Computed values

| crystal | case | functional | remark | result |
|---|---|---|---|---|
| HF2⁻ attack in aqueous solution that breaks the Si–Si bond of Si(OH)-Si below the dimer of a nine-atom Si(100) cluster passivated with hydrogen | extra explicit waters: 3, etchant: 1 M, mechanism: associative | B3LYP-D4/C-PCM | this method missed its lab check | free energy rise between the two structures that determine the ωB97M-V barrier (25 °C) 64.2 kJ/mol |
| amorphous InGaZnO4 | Ga atom (bonded to 4 O; 3.41 Å from the defect) at interstitial H (charge -1; as H on metal; nearest metals In at 1.9 Å, In at 2.0 Å, Ga at 3.2 Å, Ga at 3.3 Å and Ga at 3.4 Å) | r2SCAN meta-GGA | not checked against measurements; a learned potential made the glass; usually not the lowest form at this charge; includes a lasting rearrangement of the glass; without the cell's charged background, about 0.2 eV higher per unit of positive charge; with the core hole its sign may differ | initial-state gallium 1s core-electron binding energy minus its mean value in the film without defects 0.00 eV; initial-state Ga 1s core-level shift (CLS) from the same atom's binding energy in the pristine structure -0.05 eV |
| bond scission in adsorbed CH3CHCHC yielding CH3CCHC* + H* on the Ni/Si termination of NiSi(010) (Miller indices for b < a < c) | - | rev-vdW-DF2 | not checked against measurements | ΔrE for separately adsorbed species 0.10 eV |
| a-GaZnO (Ga:Zn = 1:2) | O atom (bonded to 1 Ga and 3 Zn; 3.18 Å from the defect) at interstitial H (charge -1; as a hydroxyl; nearest metals Ga at 2.3 Å, Zn at 2.4 Å, Ga at 2.7 Å, Ga at 2.8 Å and Zn at 2.9 Å) | LAK on r2SCAN geometries | such values missed their lab check; a learned potential made the glass; metals trap two of the electrons, and in HSE06 such forms are almost never as stable as charge +1; the sign means little, as η is near 1 | ¹⁷O C_Q -2.80 MHz |